{"compound": "Cd2MnS3", "space_group": "#44", "system": "uniaxial [010] strain of +2.25%", "method": "PBEsol", "volume [Å³/atom]": 23.4}
{"compound": "ordered BaZr0.5Ti0.5O3", "space_group": "#123", "system": "at p = 8 GPa", "method": "PET-OMAD-S (machine-learned potential)", "volume [Å³/atom]": 13.0}
{"compound": "MnBi", "space_group": "P63/mmc", "system": "-2.25% biaxial strain in the (11-20) plane", "method": "PET-OMat-S (machine-learned potential)", "volume [Å³/atom]": 22.7}
{"compound": "TiMoSi2", "space_group": "#26", "system": "(100) in-plane biaxial strain of +1.5%", "method": "optB88-vdW", "volume [Å³/atom]": 14.7}